First-principles data

| Compound | Space group | Theory | Remark | net spin moment [μB/atom] |
|---|---|---|---|---|
| tetragonal Nb4RhBa3O15 | P4/mbm | r2SCAN | the magnetic order is undecided | 0.0 |